The reaction H* → H(g) (desorption of a radical) at a surface As atom on otherwise adsorbate-free β2(2×4) InAs(001) (a neighbouring As bears nothing, the dimer is a top one, 2.96 nm² cell) was studied in RPBE//r2SCAN+rVV10 (remark: not checked against measurements), where its energy of desorption equals 1.79 eV.
Within rev-vdW-DF2//r2SCAN+rVV10, the reaction H* → H(g) (desorption of a radical) at a surface Ga atom on GaP (110) surface, otherwise clean (nothing adsorbed on one neighboring P, simulation cell of 1.25 nm²) (remark: not checked against measurements) is found to have an energy of desorption of 1.60 eV.